DFT results

crystal; space group; case; theory; result
Li2In2SiS6; Cc; calculated at 600 K; DFT-r2SCAN; "size of cubic forces relative to harmonic forces in per cent for classical thermal motion 26; percent of heat-carrying phonon scattering due to four-phonon processes 17; coherence contribution to lattice thermal conductivity in percent 22"
ZrSiO4; I41/amd; electrons; r2SCAN+SOC; "thermopower at 300 K for a doping level of 1e+18 cm⁻³ -783 μV K⁻¹; thermopower at 300 K for a doping level of 1e+19 cm⁻³ -584 μV K⁻¹; thermopower at 300 K for a doping level of 1e+20 cm⁻³ -386 μV K⁻¹; thermopower at 300 K for a doping level of 1e+21 cm⁻³ -191 μV K⁻¹"
GdFeO3-type BiRhO3; -; -; DFT-r2SCAN; "average phonon frequency of the Bi atoms 99 cm⁻¹; average phonon frequency of the Rh atoms 232 cm⁻¹; average phonon frequency of the O atoms 391 cm⁻¹"
CsGaS2-mC16; C2/c; holes; HSE06+SOC; "thermopower at 600 K for a doping level of 1e+18 cm⁻³ 774 μV K⁻¹; thermopower at 600 K for a doping level of 1e+19 cm⁻³ 576 μV K⁻¹; thermopower at 600 K for a doping level of 1e+20 cm⁻³ 379 μV K⁻¹; thermopower at 600 K for a doping level of 1e+21 cm⁻³ 191 μV K⁻¹"